Within r2SCAN+rVV10, RbAuTlSb in Amm2 is found to have a DOS(EF) (with SOC) of 0.14 per eV per atom.
Zr6MnAu2 in P-62m was studied in r2SCAN meta-GGA, where its DOS(EF) (with SOC) equals 0.96 per eV per atom.
Within r2SCAN+rVV10, MgSn3Te4 in P4/mmm is found to have a DOS(EF) (with SOC) of 0.005 per eV per atom.
Within r2SCAN+rVV10, TlReCl6 in C2/c is found to have a DOS(EF) (with SOC) of 0.44 per eV per atom.
Ti4GeSb2 in I4/mcm was studied in r2SCAN meta-GGA, where its DOS(EF) (with SOC) equals 0.77 per eV per atom.
Within r2SCAN meta-GGA, AgPtO3 in Fd-3m is found to have a DOS(EF) (with SOC) of 0.52 per eV per atom.
Within r2SCAN meta-GGA, Zr2NbPt in P4/mmm is found to have a DOS(EF) (with SOC) of 0.76 per eV per atom and an E_coh (SOC) of 6.22 eV per atom.
Within r2SCAN meta-GGA, TiNi5Sb in P4/mmm is found to have a DOS(EF) (with SOC) of 0.64 per eV per atom.
Within r2SCAN+rVV10, Mg4Bi3 in I-43d is found to have a DOS(EF) (with SOC) of 0.43 per eV per atom.
Ta2Co2In in P4/mbm was studied in r2SCAN meta-GGA, where its DOS(EF) (with SOC) equals 0.29 per eV per atom.
Within r2SCAN meta-GGA, TaNb5Mo6 in Immm is found to have a DOS(EF) (with SOC) of 0.56 per eV per atom.
Y2CoPtSi4 in Amm2 was studied in r2SCAN meta-GGA, where its DOS(EF) (with SOC) equals 0.41 per eV per atom and its E_coh (SOC) equals 5.46 eV per atom.